a mean-field microkinetic model on optB88-vdW//rev-vdW-DF2 (worse than guessing on published processes) predicts that thermal atomic layer deposition of rhodium on Rh(111) from RhCp(cod) followed by O2 and then H2 (doses: 10 Pa for 2 s then 100 Pa for 10 s then 100 Pa for 10 s, with 5 s purges, cod: 1,5-cyclooctadiene) (remark: this model missed its lab check; the model has no sink for the precursor's carbon, so any that stays limits growth; no growth of Rh; that may be false, as this functional puts deposition too far uphill; not yet steady) has a net growth per cycle of rhodium at a deposition temperature of 100 °C of 0.0090 atoms/nm².